DFT results

r2SCAN+rVV10 gives TiGeO3 (R-3) an electron band mass of 2.02 mₑ.

r2SCAN predicts that NaInSnTe4 (No. 82) has an E_f of -0.5 eV per atom.

r2SCAN+rVV10 predicts that Zr2HS3Cl3 (No. 8) has a density of 3.00 g/cc and a cohesive energy of 4.68 eV per atom.

r2SCAN gives Cs2HgF4 (No. 139) a static dielectric constant of 10.

r2SCAN+rVV10 gives TiO(SeO4) (No. 14) an E_f of -1.8 eV per atom.

r2SCAN+rVV10 gives NaCaIBr2 (No. 2) an E_f of -2.0 eV per atom.

linear response in LDA gives B2 ScCo a highest Stoner factor of 0.88.

r2SCAN predicts that Zn6Ge3Se5S7 (No. 8) has a calculated band gap of 2.5 eV.

a switching path (energies and Berry phases in r2SCAN) predicts that CsSbF4 (No. 4) has a theoretical polarization switching field of 7.8 MV/cm.

r2SCAN+D4 gives SbOBr (No. 62) an interchain binding energy of 185 meV/Å and a chain binding energy excluding the van der Waals correction of 103 meV/Å.

r2SCAN predicts that Zr2InN (P63/mmc) has a phonon-limited resistivity at 300 K along the most conductive direction (r2SCAN) of 30.50 μΩ-cm.

PBEsol against the same structure gives AlAsO4 (No. 109) (compare: structure) a PBEsol total energy minus that of the lower structure in the attempt's report of -28 meV per atom.

r2SCAN gives BiPO4 (No. 154) a density of 5.51 g/cc, a decomposition energy (negative if stable) of 10 meV per atom and a cohesive energy of 4.92 eV per atom. As measured, it has a density of 5.534 g/cm³ (ximengite, X-ray).

r2SCAN+rVV10 predicts that Rb2Hg3Se4 (No. 21) has a m*_DOS,e of 0.14 mₑ, an effective electron mass m_n* in the direction of lowest mass of 0.10 mₑ, a heaviest principal electron mass of 0.19 mₑ, a CB to CB+1 separation ΔE at the CBM k-point of 1.25 eV, a density of states effective mass of holes m_dh of 0.88 mₑ and a minimum eigenvalue of the hole effective-mass tensor of 0.16 mₑ.

r2SCAN predicts that SbB3O6 (C2) has an electron band mass of 0.99 mₑ.

r2SCAN gives LaRh3Ga2 (No. 191) an average volume per atom of 17 Å³ per atom.